First-principles data

Compound; Symmetry; System; Theory; Remark; top zone-centre optical mode [1/cm]
NaFeO3; R-3c; keeping the NaRuO3 lattice; CHGNet 0.3.0 (machine-learned potential); without LO-TO splitting; 460
NaCa2CsCl6; R3; on the lattice of NaSr2CsCl6; GGA-PBEsol; without LO-TO splitting; 226
HfIr; Pmma; -; AM05; without LO-TO splitting; 165
ordered In0.5GaAl0.5NAs; Cm; -; GGA-PBEsol; without LO-TO splitting; 647